Formula; System; Method; Remark; Isotropic ¹¹B hyperfine coupling a [MHz]; Axial ¹¹B hyperfine coupling b (A∥ = a + 2b) [MHz]
h-BN; (N_B + V_B) complex, at the measured lattice, charge +1, spin 1, about C2v symmetry, nucleus: B with 3 N at 1.42 to 1.44 Å, 2.5 Å from the atom with the most spin, mean of 2 alike; r²SCAN on HSE06 geometries; in a test radical the isotropic part was over 25% off the all-electron value; -1.22; -0.58